Crystal; Space group; Functional; Result
Rb3Au3Sb2; R-3m; r2SCAN+rVV10; "electron density-of-states effective mass 0.40 m₀; electron effective density of states (Nc) at room temperature 6.4e+18 per cm³; gap to the next-higher conduction band 0.63 eV; hole effective mass 0.55 m₀; m*_DOS,h 2.8 m₀; effective density of states for holes at room temperature 1.2e+20 per cm³"
Ba3Pb5; Cmcm; r2SCAN; density of states at the Fermi level 0.52 per eV per atom
Rb3K2NpS6; C2/m; r2SCAN+rVV10; formation energy per atom -1.3 eV atom⁻¹
KBiCdBr6; P-31c; r2SCAN+rVV10; "principal component of the electric field gradient at the potassium site -0.159 ×10²¹ V/m²; asymmetry parameter of the electric field gradient at K 0.00; magnitude of the K quadrupole coupling constant 0.232 MHz; highest K NQR frequency 0.116 MHz; principal component of the electric field gradient at the bismuth site 0.52 ×10²¹ V/m²; asymmetry parameter of the electric field gradient at Bi 0.00"
V7Rh6; R-3m; r2SCAN; "V 3d electron count per atom (filled states) 3.8; V 3d-band center vs. EF (occupied states) -1.90 eV; Rh 4d electron count per atom (filled states) 8.2; Rh 4d-band center vs. EF (occupied states) -3.48 eV"
Sr2AuSn3; Fmmm; r2SCAN; "unscreened Drude ħω_p 2.10 eV; minimum unscreened ħω_p over polarizations 1.41 eV; lowest bulk plasmon energy 11.35 eV; solar energy absorption of an opaque layer 53 %; T_lum (film thickness 10 nm) 25 %; energy width ΔE of the hyperbolic window 0.00 eV"
TaC2H6TeCl5; Cmc2_1; r2SCAN+rVV10; "mean Bader basin volume V_Bader of Ta 11.4 Å³; mean Bader basin volume V_Bader of C 12.1 Å³; mean Bader basin volume V_Bader of H 6.4 Å³; mean Bader basin volume V_Bader of Te 33.0 Å³; mean Bader basin volume V_Bader of Cl 30.5 Å³"
C15H11BrO2S; P-1; r2SCAN+rVV10; "energy above the convex hull 243 meV/atom; cohesive energy 5.12 eV atom⁻¹; ρ_calc 1.77 g/cm3"
phenakite-type lithium zinc orthophosphate; -; r2SCAN; "electron density-of-states effective mass 0.53 m₀; electron effective density of states (Nc) at room temperature 9.7e+18 per cm³; gap to the next-higher conduction band 2.10 eV; hole effective mass 12 m₀; m*_DOS,h 8.0 m₀; effective density of states for holes at room temperature 5.7e+20 per cm³"
Y6In5Al; Cmmm; r2SCAN; formation energy per atom -0.6 eV atom⁻¹
BaNi4P2; R-3m; r2SCAN; "minimum nickel–phosphorus bond distance d_min 2.21 Å; minimum barium–phosphorus bond distance d_min 3.27 Å"
ZnCoRhO4; Imma; r2SCAN+U; "magnitude of the Co quadrupole coupling constant 18.2 MHz; highest Co NQR frequency 3.85 MHz; principal component of the electric field gradient at the rhodium site -2.03 ×10²¹ V/m²; asymmetry parameter of the electric field gradient at Rh 0.57"